crystal, symmetry, method, remark, electron effective mass [m_e]
tetragonal Na₂LiOCl, "P4/mmm, no. 123", MS0, -, 0.42
BeHg2Zn2Se5, I-4m2, mBEEF, -, 0.10
triclinic Al₂SeSBr₂, "P1̄, no. 2", rVV10, doubtful: it relaxed to a cell whose proportions differ from the given one's by over 8%, 0.46
tetragonal RbMgBi, "P4/nmm, no. 129", TASK, -, 0.17
orthorhombic Pb₄SnTe₅, "Immm, no. 71", DFT (PBEsol), doubtful, 0.12
Sr2Nb2O7, C2/m, DFT (PBEsol), doubtful, 2.00
hexagonal AsTeCl, "P6₃mc, no. 186", r2SCAN+D3(BJ), -, 0.21
cubic CaGeF₆, "Fm3̄m, no. 225", DFT (LDA), -, 0.66
orthorhombic Li₃Bi, "Immm, no. 71", DFT (PBEsol), doubtful, 0.35
Ba3Ga2O6, I4/mmm, rSCAN, -, 0.38
K2TaBiO6, Fm-3m, DFT (PBEsol), -, 0.26
K2NaLiZn2Se4, C222, DFT (r2SCAN), -, 0.22
Ga3Al2As4Sb, R3m, hybrid DFT (HSE06), -, 0.08
monoclinic Cd₂HgZnS₄, "Cm, no. 8", DFT (r2SCAN), -, 0.13
orthorhombic Ca₂AsN₃, "Cmc2₁, no. 36", DFT (r2SCAN), -, 0.92
orthorhombic MgZn₃S₂Te₂, "Amm2, no. 38", DFT (PBEsol), -, 0.14
orthorhombic Sr₂Y₃ScO₈, "Pmn2₁, no. 31", DFT (r2SCAN), -, 0.82
monoclinic CaSiGeO₅, "C2/c, no. 15", r2SCAN+rVV10, -, 0.46
tetragonal RbIn₄I₅, "I4/m, no. 87", DFT (r2SCAN), -, 0.40
monoclinic Cs₂GaScO₄, "P2/m, no. 10", DFT (r2SCAN), -, 0.45
tetragonal Cd₂GeSiAs₄, "I4̄, no. 82", GLLB-SC, -, 0.04
orthorhombic BaCu₂HfSe₄, "I222, no. 23", DFT (PBEsol), -, 0.48
RbNaAg2Te2, P-3m1, optB88-vdW, -, 0.09
tetragonal ScKF₄, "P4/mmm, no. 123", WC, doubtful, 3.41